DFT results

According to LAK on r2SCAN geometries, an In atom (bonded to 7 O; to 6 O without the defect; 3.53 Å from the defect) at an O vacancy holding one H (charge +1; as H on metal; the missing O was bonded to 1 In and 2 Ga; nearest metals In at 1.6 Å, Ga at 1.9 Å, Ga at 3.2 Å, In at 3.2 Å and Ga at 3.3 Å) in amorphous In-Ga-O with In:Ga = 2:1 (remark: such values missed their lab check, which had only other elements; a learned potential made the glass; includes a lasting rearrangement of the glass) has a quadrupole coupling constant C_Q of ¹¹⁵In of 127 MHz.